Calculated properties

## a-InGaZnO (In:Ga:Zn = 4:1:1), O atom (bonded to 1 In, 1 Ga and 1 Zn; to 2 In and 1 Ga without the defect; 4.00 Å from the defect) at an O vacancy holding one H (charge -1; as H on metal; the missing O was bonded to 2 In, 1 Ga and 1 Zn; nearest metals Zn at 1.8 Å, In at 1.8 Å, Zn at 2.5 Å, In at 2.7 Å and In at 3.5 Å)
LAK on r2SCAN geometries results
remark: such values missed their lab check; a learned potential made the glass; it may ionize in a larger cell; metals trap two of the electrons, and in HSE06 such forms are almost never as stable as charge +1
nuclear quadrupole coupling constant C_Q of ¹⁷O: 4.61 MHz